P substituting for Co at the Σ5 (310)[001] symmetric tilt grain boundary in fluorite CoSi2, substituting on the most compressed Co site, one solute atom per 0.89 nm² by r2SCAN meta-GGA (remark: not checked against measurements) -> segregation energy from a substitutional site in bulk CoSi2 (negative if bound) 0.99 eV
Cu substituting for Co at the coincidence interface of Si-terminated CoSi2(111) with Ta-terminated WC-type TaN(0001), one impurity atom per 0.86 nm², near-coincidence match of 7:12 surface cells, in-plane rotation 10.9°, misfit accommodated by straining TaN -2.2% and -2.2% by DFT (PBEsol) (remark: not checked against measurements; an idealized interface, with no sites tried inside the TaN) -> segregation energy from a substitutional site in bulk CoSi2 (negative if bound) (most stable site) 0.03 eV
C replacing Si at the coincidence interface between Si-terminated CoSi2(111) and Si-terminated 3C-SiC(111), substituting on the most open Si site, one solute atom per 1.10 nm², matched at 9:13 surface cells, rotated by 13.9°, SiC strained by 1.5% and 1.5% by r2SCAN meta-GGA (remark: not checked against measurements; an idealized interface, with no sites tried inside the SiC) -> segregation energy from a substitutional site in bulk CoSi2 (negative if bound) -1.14 eV